First-principles data

At the HSE06 level, BiSbSe3 [P2_1/c, #14] shows a theoretical min. direct gap of 1.33 eV and a bandgap calculated with spin–orbit coupling (SOC) of 1.12 eV.
At the HSE06 level, LiCaTeI [P-3m1, #164] shows a theoretical bandgap of 3.60 eV.